Crystal  Symmetry  Case  Theory  Remark  Result
ZrAuGa  -  (110) film, about 13 Å thick  LDA  -  theoretical band gap 0.00 eV
orthorhombic Ba$_2$LiAg$_3$In$_2$Ge$_2$  No. 25  -  PET-OMat-S (machine-learned potential)  -  formation energy -0.30 eV per atom
cubic Laves phase TiCr$_2$  -  vanadium substituting for titanium, substituted fraction x = 1/8  r2SCAN+SOC  -  density of states within about 0.4 eV of the Fermi level 0.573 states/eV per atom
TiMo2Ge6  C222  Al substituting for Ge (next to 5 Ge, 2 Mo and 3 Ti), 1 in 24  LDA  -  density of states within about 0.4 eV of the Fermi level 0.406 states/eV per atom
monoclinic Pd$_3$Zn$_2$O$_8$  No. 12  -  r2SCAN  -  lattice constant a 9.704 Å; lattice constant b 5.926 Å; lattice constant c 5.204 Å; density 6.539 g/cm³; mean distance to the nearest neighbour 1.983 Å; β of the conventional cell 101.2 °
tetragonal Ca$_4$YSe$_5$ (1 1 0)  No. 87  13.0-Å-thick slab  LDA  -  density of states within about 0.2 eV of the Fermi level 0.262 states/eV per atom
hexagonal Ti$_6$CoGa$_2$  No. 189  -  PBEsol  -  density of states within about 0.4 eV of the Fermi level 1.183 states/eV per atom; shear modulus (Hill average) 65.45 GPa; Young's modulus (Hill average) 169.0 GPa; elastic constant C11 228.6 GPa; elastic constant C12 105.7 GPa; elastic constant C13 85.60 GPa
trigonal RbMgIrCl$_6$  No. 149  -  r2SCAN+D3(BJ)-ATM  -  theoretical widest gap near the Fermi level 2.616 eV; theoretical gap between filled and empty levels 2.616 eV
rhombohedral CdHg$_3$Te$_4$ (11$\bar{2}$0)  No. 160  6.9-Å-thick slab  LDA  doubtful: it includes the strain energy of another functional's geometry  surface energy 0.38 J/m²
Mg5Pd4Sn  P4/mmm  (110) surface, 8.8 Å film  BEEF-vdW  -  density of states within about 0.2 eV of the Fermi level 0.375 states/eV per atom
monoclinic LaIrO$_4$ (0 0 1)  No. 14  11.1-Å-thick slab  r2SCAN  -  theoretical band gap 0.00 eV
monoclinic NaLiZnO$_2$ (1 0 0)  No. 12  15.8-Å-thick slab  HSE06  -  theoretical band gap 3.39 eV
YWN3  C2/m  (010) surface, 5.3 Å film  r2SCAN+SOC  -  theoretical smallest direct gap 0.720 eV
cubic V$_7$Ru  No. 229  neutral ruthenium antisite on the vanadium site (next to 8 V), 32-atom supercell  r2SCAN-L  -  density of states within about 0.4 eV of the Fermi level 1.206 states/eV per atom
monoclinic In$_7$P$_2$Sb$_5$  No. 8  neutral vacant indium site (site 7 of 7), 42-atom supercell  PBEsol  doubtful: the moment doesn't fit the electron count, so bands are partly filled on this k-mesh  net spin moment of the cell 0.701 μB; largest spin moment on one atom 0.161 μB
tetragonal Ru$_2$Al$_3$  No. 139  manganese substituting for aluminum (next to 6 Al and 8 Ru), substituted fraction x = 1/15  PBEsol  -  density of states within about 0.4 eV of the Fermi level 0.345 states/eV per atom; spin polarisation near the Fermi level 1.40 %; net spin moment of the cell 2.703 μB; largest spin moment on one atom 2.829 μB
rhombohedral Pd$_3$Au$_3$Ag$_3$In$_4$Sn$_2$  No. 146  -  r2SCAN+SOC  -  density of states within about 0.4 eV of the Fermi level 0.310 states/eV per atom
monoclinic MgBrAt  No. 12  ultrathin sheet, 2 ML  optPBE-vdW  -  ionization energy 5.93 eV
monoclinic In$_4$AlN$_5$ (0 1 0)  No. 8  3.4-Å-thick slab  r2SCAN  doubtful: the cells may differ in a second way, such as a distortion that only some of them made, so their differences needn't come from the stated change  theoretical smallest direct gap 1.290 eV
tetragonal Y$_2$Co$_2$Zn  No. 127  gallium substituting for zinc, substituted fraction x = 1/6  HISS  doubtful: it relaxed to a cell whose proportions differ from the given one's by over 8%  density of states within about 0.4 eV of the Fermi level 0.346 states/eV per atom; spin polarisation near the Fermi level 18.77 %; net spin moment of the cell 10.01 μB; largest spin moment on one atom 1.767 μB
La3Rh9B2Ge  P-3m1  neutral Rh vacancy (10-fold site), 30-atom cell  HSE12s  -  density of states within about 0.4 eV of the Fermi level 0.371 states/eV per atom
monoclinic Sn$_4$GeSi$_9$  No. 8  neutral vacant tin site (site 4 of 4), relative to the pure elements, supercell of 42 atoms  LDA  doubtful: it includes the strain energy of another functional's geometry  formation energy 1.82 eV
monoclinic CuGeSiP$_3$ (0 1 0)  No. 8  5.6-Å-thick slab  HSE06  doubtful: it includes the strain energy of another functional's geometry  surface energy 0.89 J/m²
trigonal HgZn$_2$S$_3$ (11$\bar{2}$0)  No. 156  7.8-Å-thick slab  r2SCAN  -  electron affinity 4.17 eV